DFT-r2SCAN predicts that CuAsTe (space group P213, No. 198) has a cell volume per atom of 21 Å^3/atom.